Simulation summary

DD-r2SCAN predicts that the Zn(Si)-Coᵢ complex in Si (total spin moment of 1 μB in the 0 charge state and 2 μB in the -1 charge state) (remark: the spin is unsure; such values missed their lab check) has a Franck–Condon relaxation energy in charge state 0 after a vertical transition from charge state -1 of 0.09 eV, a dimensionless Huang–Rhys coupling constant S for the defect relaxing in charge state 0 from its charge -1 geometry of 4.5, an effective phonon energy at charge 0, 0/-1 configuration coordinate of 19 meV, a Franck–Condon relaxation energy in charge state -1 after a vertical transition from charge state 0 of 0.12 eV, a dimensionless Huang–Rhys coupling constant S for the defect relaxing in charge state -1 from its charge 0 geometry of 5.2 and an effective phonon energy at charge -1, 0/-1 configuration coordinate of 22 meV.
DD-r2SCAN gives Mo on Ga's site in β-Ga2O3 in C2/m (on the Ga site with 6 O neighbours at a mean 2.00 Å, net spin 2 μB at charge +1 and 3 μB at charge 0) (remark: such values missed their lab check) a Franck–Condon relaxation energy in charge state +1 after a vertical transition from charge state 0 of 1.04 eV, a dimensionless Huang–Rhys coupling constant S for the defect relaxing in charge state +1 from its charge 0 geometry of 17, an effective phonon energy at charge +1, +1/0 configuration coordinate of 56 meV, a Franck–Condon relaxation energy in charge state 0 after a vertical transition from charge state +1 of 1.07 eV, a dimensionless Huang–Rhys coupling constant S for the defect relaxing in charge state 0 from its charge +1 geometry of 18 and an effective phonon energy at charge 0, +1/0 configuration coordinate of 53 meV.
r2SCAN predicts that Sb(Al) in rhombohedral LaAlO₃ in R3̄c, no. 167 (total spin moment of 0 μB in the +2 charge state and 1 μB in the +1 charge state) (remark: one charge is never the lowest (negative U); such values missed their lab check) has a Franck–Condon relaxation energy in charge state +2 after a vertical transition from charge state +1 of 1.57 eV, a dimensionless Huang–Rhys coupling constant S for the defect relaxing in charge state +2 from its charge +1 geometry of 23, an effective phonon energy at charge +2, +2/+1 configuration coordinate of 66 meV, an effective phonon energy at charge +1, +2/+1 configuration coordinate of 62 meV and a free-to-bound emission linewidth at 0 K (hole capture in charge state +1) of 0.73 eV.
HISS predicts that Hg(Ti) in tetragonal SrTiO₃ in I4/mcm, no. 140 (total spin moment of 0 μB in the +2 charge state and 1 μB in the +1 charge state) (remark: one charge is never the lowest (negative U); depends on the cell's size; may include a distortion of the host itself; such values missed their lab check) has a Franck–Condon relaxation energy in charge state +2 after a vertical transition from charge state +1 of 1.26 eV, a dimensionless Huang–Rhys coupling constant S for the defect relaxing in charge state +2 from its charge +1 geometry of 22, an effective phonon energy at charge +2, +2/+1 configuration coordinate of 51 meV, a Franck–Condon relaxation energy in charge state +1 after a vertical transition from charge state +2 of 1.42 eV, a dimensionless Huang–Rhys coupling constant S for the defect relaxing in charge state +1 from its charge +2 geometry of 24 and an effective phonon energy at charge +1, +2/+1 configuration coordinate of 54 meV.
HISS gives the As(Ge)-Bi(Ge) complex in Ge (total spin moment of 0 μB in the +2 charge state and 1 μB in the +1 charge state) (remark: one charge is never the lowest (negative U); the pair isn't bound at some charges; from an extrapolated curve; such values missed their lab check) a Franck–Condon relaxation energy in charge state +1 after a vertical transition from charge state +2 of 0.11 eV and a dimensionless Huang–Rhys coupling constant S for the defect relaxing in charge state +1 from its charge +2 geometry of 10.
DD-r2SCAN gives interstitial Ga in zinc-blende GaP in F-43m (net spin 1 μB at charge +2 and 0 μB at charge +1, in a metastable form at charge +1) (remark: such values missed their lab check) a Franck–Condon relaxation energy in charge state +2 after a vertical transition from charge state +1 of 0.11 eV, a dimensionless Huang–Rhys coupling constant S for the defect relaxing in charge state +2 from its charge +1 geometry of 3.2, an effective phonon energy at charge +2, +2/+1 configuration coordinate of 33 meV, a Franck–Condon relaxation energy in charge state +1 after a vertical transition from charge state +2 of 0.11 eV, a dimensionless Huang–Rhys coupling constant S for the defect relaxing in charge state +1 from its charge +2 geometry of 3.0 and an effective phonon energy at charge +1, +2/+1 configuration coordinate of 33 meV.
HSE06 gives a vanadium-for-Zr substitution in monoclinic ZrO₂ (total spin moment of 1 μB in the 0 charge state and 2 μB in the -1 charge state) (remark: such values missed their lab check) a Franck–Condon relaxation energy in charge state 0 after a vertical transition from charge state -1 of 1.11 eV, a dimensionless Huang–Rhys coupling constant S for the defect relaxing in charge state 0 from its charge -1 geometry of 26, an effective phonon energy at charge 0, 0/-1 configuration coordinate of 36 meV, a Franck–Condon relaxation energy in charge state -1 after a vertical transition from charge state 0 of 1.47 eV, a dimensionless Huang–Rhys coupling constant S for the defect relaxing in charge state -1 from its charge 0 geometry of 38 and an effective phonon energy at charge -1, 0/-1 configuration coordinate of 34 meV.
DD-r2SCAN gives the Li(Ga)-Zn(Ga) complex in GaN (N↑ − N↓ equivalent to 1 μB at q = 0 and 2 μB at q = -1, higher-lying local minimum at q = -1) (remark: from an extrapolated curve; such values missed their lab check) a Franck–Condon relaxation energy in charge state -1 after a vertical transition from charge state 0 of 1.07 eV and a dimensionless Huang–Rhys coupling constant S for the defect relaxing in charge state -1 from its charge 0 geometry of 34.
DD-r2SCAN predicts that Pd(Ga) in GaAs (total spin moment of 2 μB in the -1 charge state and 1 μB in the -2 charge state) (remark: the spin is unsure; such values missed their lab check) has a Franck–Condon relaxation energy in charge state -1 after a vertical transition from charge state -2 of 0.15 eV, a dimensionless Huang–Rhys coupling constant S for the defect relaxing in charge state -1 from its charge -2 geometry of 12, an effective phonon energy at charge -1, -1/-2 configuration coordinate of 12 meV, a Franck–Condon relaxation energy in charge state -2 after a vertical transition from charge state -1 of 0.14 eV, a dimensionless Huang–Rhys coupling constant S for the defect relaxing in charge state -2 from its charge -1 geometry of 11 and an effective phonon energy at charge -2, -1/-2 configuration coordinate of 11 meV.
HSE06 predicts that the C(O)-Hᵢ complex in ordered Hf₀.₅Zr₀.₅O₂ in Pc, no. 7 (O site, 2 Hf + 2 Zr neighbours at a mean 2.19 Å, net moment 1 μB at charge -2 and 0 μB at charge -3, metastable form at charge -2) (remark: one charge is never the lowest (negative U); such values missed their lab check) has a Franck–Condon relaxation energy in charge state -2 after a vertical transition from charge state -3 of 0.95 eV, a dimensionless Huang–Rhys coupling constant S for the defect relaxing in charge state -2 from its charge -3 geometry of 24, an effective phonon energy at charge -2, -2/-3 configuration coordinate of 32 meV, a Franck–Condon relaxation energy in charge state -3 after a vertical transition from charge state -2 of 0.99 eV, a dimensionless Huang–Rhys coupling constant S for the defect relaxing in charge state -3 from its charge -2 geometry of 25 and an effective phonon energy at charge -3, -2/-3 configuration coordinate of 33 meV.
r2SCAN gives Y(Al) in AlN (total spin moment of 1 μB in the +1 charge state and 0 μB in the 0 charge state) (remark: one charge would lose its carrier to a band; from an extrapolated curve; such values missed their lab check) a Franck–Condon relaxation energy in charge state +1 after a vertical transition from charge state 0 of 0.38 eV and a dimensionless Huang–Rhys coupling constant S for the defect relaxing in charge state +1 from its charge 0 geometry of 8.2.
DD-r2SCAN gives W on Hf's site next to a vacancy of O in monoclinic HfO2 in P21/c (on the O site with 4 Hf neighbours at a mean 2.20 Å, net spin 2 μB at charge 0 and 3 μB at charge -1, in a metastable form at charge -1) (remark: such values missed their lab check) a Franck–Condon relaxation energy in charge state 0 after a vertical transition from charge state -1 of 0.86 eV, a dimensionless Huang–Rhys coupling constant S for the defect relaxing in charge state 0 from its charge -1 geometry of 26, an effective phonon energy at charge 0, 0/-1 configuration coordinate of 26 meV, a Franck–Condon relaxation energy in charge state -1 after a vertical transition from charge state 0 of 0.80 eV, a dimensionless Huang–Rhys coupling constant S for the defect relaxing in charge state -1 from its charge 0 geometry of 23 and an effective phonon energy at charge -1, 0/-1 configuration coordinate of 26 meV.
r2SCAN predicts that Ta(Cd) in CdTe (total spin moment of 1 μB in the +2 charge state and 2 μB in the +1 charge state) (remark: such values missed their lab check) has a Franck–Condon relaxation energy in charge state +2 after a vertical transition from charge state +1 of 0.21 eV, a dimensionless Huang–Rhys coupling constant S for the defect relaxing in charge state +2 from its charge +1 geometry of 15, an effective phonon energy at charge +2, +2/+1 configuration coordinate of 13 meV, a Franck–Condon relaxation energy in charge state +1 after a vertical transition from charge state +2 of 0.22 eV, a dimensionless Huang–Rhys coupling constant S for the defect relaxing in charge state +1 from its charge +2 geometry of 15 and an effective phonon energy at charge +1, +2/+1 configuration coordinate of 14 meV.
DD-r2SCAN predicts that a vanadium-for-B substitution in c-BN (total spin moment of 0 μB in the +2 charge state and 1 μB in the +1 charge state) (remark: such values missed their lab check) has a Franck–Condon relaxation energy in charge state +2 after a vertical transition from charge state +1 of 0.55 eV, a dimensionless Huang–Rhys coupling constant S for the defect relaxing in charge state +2 from its charge +1 geometry of 4.8, an effective phonon energy at charge +2, +2/+1 configuration coordinate of 104 meV, a Franck–Condon relaxation energy in charge state +1 after a vertical transition from charge state +2 of 0.59 eV, a dimensionless Huang–Rhys coupling constant S for the defect relaxing in charge state +1 from its charge +2 geometry of 5.0 and an effective phonon energy at charge +1, +2/+1 configuration coordinate of 109 meV.
DD-r2SCAN predicts that the V(C)-Hᵢ complex in cubic diamond (C) (total spin moment of 1 μB in the 0 charge state and 2 μB in the -1 charge state) (remark: may be a broken-symmetry spin state; such values missed their lab check) has a Franck–Condon relaxation energy in charge state 0 after a vertical transition from charge state -1 of 0.12 eV, a dimensionless Huang–Rhys coupling constant S for the defect relaxing in charge state 0 from its charge -1 geometry of 1.4, an effective phonon energy at charge 0, 0/-1 configuration coordinate of 86 meV, a Franck–Condon relaxation energy in charge state -1 after a vertical transition from charge state 0 of 0.12 eV, a dimensionless Huang–Rhys coupling constant S for the defect relaxing in charge state -1 from its charge 0 geometry of 1.4 and an effective phonon energy at charge -1, 0/-1 configuration coordinate of 84 meV.
HISS gives Cᵢ in 3C-SiC (total spin moment of 0 μB in the +2 charge state and 1 μB in the +1 charge state) (remark: such values missed their lab check) a Franck–Condon relaxation energy in charge state +2 after a vertical transition from charge state +1 of 0.61 eV, a dimensionless Huang–Rhys coupling constant S for the defect relaxing in charge state +2 from its charge +1 geometry of 9.3, an effective phonon energy at charge +2, +2/+1 configuration coordinate of 62 meV, a Franck–Condon relaxation energy in charge state +1 after a vertical transition from charge state +2 of 0.61 eV, a dimensionless Huang–Rhys coupling constant S for the defect relaxing in charge state +1 from its charge +2 geometry of 8.9 and an effective phonon energy at charge +1, +2/+1 configuration coordinate of 64 meV.
DD-r2SCAN predicts that Al on Sn's site in rutile SnO2 in P42/mnm (net spin 1 μB at charge 0 and 0 μB at charge -1) (remark: such values missed their lab check) has a Franck–Condon relaxation energy in charge state 0 after a vertical transition from charge state -1 of 1.07 eV, a dimensionless Huang–Rhys coupling constant S for the defect relaxing in charge state 0 from its charge -1 geometry of 29, an effective phonon energy at charge 0, 0/-1 configuration coordinate of 31 meV, a Franck–Condon relaxation energy in charge state -1 after a vertical transition from charge state 0 of 1.39 eV, a dimensionless Huang–Rhys coupling constant S for the defect relaxing in charge state -1 from its charge 0 geometry of 35 and an effective phonon energy at charge -1, 0/-1 configuration coordinate of 35 meV.
DD-r2SCAN predicts that F on O's site next to W on In's site in InGaZnO4 in P2/m (with its cations ordered, on the In site with 6 O neighbours at a mean 2.19 Å and the O site with 1 Ga + 3 In neighbours at a mean 2.15 Å, net spin 1 μB at charge +3 and 2 μB at charge +2) (remark: the pair isn't bound at some charges; such values missed their lab check) has a Franck–Condon relaxation energy in charge state +3 after a vertical transition from charge state +2 of 1.14 eV, a dimensionless Huang–Rhys coupling constant S for the defect relaxing in charge state +3 from its charge +2 geometry of 42, an effective phonon energy at charge +3, +3/+2 configuration coordinate of 23 meV, a Franck–Condon relaxation energy in charge state +2 after a vertical transition from charge state +3 of 1.17 eV, a dimensionless Huang–Rhys coupling constant S for the defect relaxing in charge state +2 from its charge +3 geometry of 43 and an effective phonon energy at charge +2, +3/+2 configuration coordinate of 23 meV.
DD-r2SCAN gives As on Ge's site in rutile GeO2 in P42/mnm (net spin 1 μB at charge 0 and 0 μB at charge -1) (remark: one charge is never the lowest (negative U); such values missed their lab check) a Franck–Condon relaxation energy in charge state 0 after a vertical transition from charge state -1 of 1.24 eV, a dimensionless Huang–Rhys coupling constant S for the defect relaxing in charge state 0 from its charge -1 geometry of 18, an effective phonon energy at charge 0, 0/-1 configuration coordinate of 64 meV, a Franck–Condon relaxation energy in charge state -1 after a vertical transition from charge state 0 of 1.13 eV, a dimensionless Huang–Rhys coupling constant S for the defect relaxing in charge state -1 from its charge 0 geometry of 16 and an effective phonon energy at charge -1, 0/-1 configuration coordinate of 66 meV.
HISS gives N on O's site next to interstitial H in bixbyite In2O3 in Ia-3 (net spin 1 μB at charge +1 and 0 μB at charge 0, in a metastable form at charge +1) (remark: one charge is never the lowest (negative U); such values missed their lab check) a Franck–Condon relaxation energy in charge state +1 after a vertical transition from charge state 0 of 0.96 eV, a dimensionless Huang–Rhys coupling constant S for the defect relaxing in charge state +1 from its charge 0 geometry of 29, an effective phonon energy at charge +1, +1/0 configuration coordinate of 29 meV, a Franck–Condon relaxation energy in charge state 0 after a vertical transition from charge state +1 of 1.20 eV, a dimensionless Huang–Rhys coupling constant S for the defect relaxing in charge state 0 from its charge +1 geometry of 32 and an effective phonon energy at charge 0, +1/0 configuration coordinate of 34 meV.
DD-r2SCAN predicts that the S(O)-Sn(Si) complex in alpha-quartz SiO₂ in P3₂21, no. 154 (total spin moment of 0 μB in the 0 charge state and 1 μB in the -1 charge state) (remark: such values missed their lab check) has a Franck–Condon relaxation energy in charge state 0 after a vertical transition from charge state -1 of 2.00 eV and a Franck–Condon relaxation energy in charge state -1 after a vertical transition from charge state 0 of 2.02 eV.
r2SCAN predicts that the Ga(Zn)-V(O) complex in ZnO (N↑ − N↓ equivalent to 0 μB at q = +3 and 1 μB at q = +2, higher-lying local minimum at q = +2) (remark: one charge is never the lowest (negative U); the pair isn't bound at some charges; from an extrapolated curve; such values missed their lab check) has a Franck–Condon relaxation energy in charge state +2 after a vertical transition from charge state +3 of 0.74 eV and a dimensionless Huang–Rhys coupling constant S for the defect relaxing in charge state +2 from its charge +3 geometry of 44.
DD-r2SCAN gives Sb(La) in hexagonal La₂O₃ in P3̄m1, no. 164 (N↑ − N↓ equivalent to 0 μB at q = +2 and 1 μB at q = +1, higher-lying local minimum at q = +2) (remark: one charge is never the lowest (negative U); such values missed their lab check) a Franck–Condon relaxation energy in charge state +2 after a vertical transition from charge state +1 of 1.34 eV, a dimensionless Huang–Rhys coupling constant S for the defect relaxing in charge state +2 from its charge +1 geometry of 53, an effective phonon energy at charge +2, +2/+1 configuration coordinate of 21 meV, a Franck–Condon relaxation energy in charge state +1 after a vertical transition from charge state +2 of 1.84 eV, a dimensionless Huang–Rhys coupling constant S for the defect relaxing in charge state +1 from its charge +2 geometry of 58 and an effective phonon energy at charge +1, +2/+1 configuration coordinate of 29 meV.
HSE06 gives Te(O) in corundum (Al₂O₃) (total spin moment of 0 μB in the 0 charge state and 1 μB in the -1 charge state) (remark: one charge is never the lowest (negative U); such values missed their lab check) a Franck–Condon relaxation energy in charge state 0 after a vertical transition from charge state -1 of 2.62 eV.
r2SCAN gives Ru(Ti) in rutile TiO₂ in P4₂/mnm, no. 136 (N↑ − N↓ equivalent to 3 μB at q = +1 and 2 μB at q = 0, higher-lying local minimum at q = +1) (remark: depends on the cell's size; such values missed their lab check) a Franck–Condon relaxation energy in charge state +1 after a vertical transition from charge state 0 of 0.76 eV, a dimensionless Huang–Rhys coupling constant S for the defect relaxing in charge state +1 from its charge 0 geometry of 14, an effective phonon energy at charge +1, +1/0 configuration coordinate of 44 meV, a Franck–Condon relaxation energy in charge state 0 after a vertical transition from charge state +1 of 0.73 eV, a dimensionless Huang–Rhys coupling constant S for the defect relaxing in charge state 0 from its charge +1 geometry of 14 and an effective phonon energy at charge 0, +1/0 configuration coordinate of 42 meV.